We ran DFT-HSE06 on Ca8PdAu5Zn2 (space group Fmm2) (remark: doubtful: it includes the strain energy of another functional's geometry) and found that its energy of mixing from Ca4Au3Zn and Ca4Pd3Zn in the Pmm2 structure is -0.548 meV/atom. When Ca<sub>8</sub>Pd<sub>3</sub>Au<sub>3</sub>Zn<sub>2</sub> (space group Fmm2, No. 42) is calculated with optB88-vdW (remark: doubtful: it includes the strain energy of another functional's geometry), the energy of mixing from Ca4Au3Zn and Ca4Pd3Zn in the Pmm2 structure is -8.167 meV/atom.